First-principles data

gamma-TiAl
functional: DFT (PBEsol)
density of states within about 0.2 eV of the Fermi level: 0.897 states/eV per atom
mean Fermi velocity: 3.747 10⁵ m/s
energy relative to the P-6m2 structure: -157.8 meV/atom

WSnMo₂S₈ (#187)
functional: rev-vdW-DF2
density: 5.487 g/cm³
mean distance to the nearest neighbour: 2.459 Å
lattice constant a: 3.275 Å
lattice constant c: 24.47 Å
mean distance from the Sn site to its 6 nearest neighbours: 2.525 Å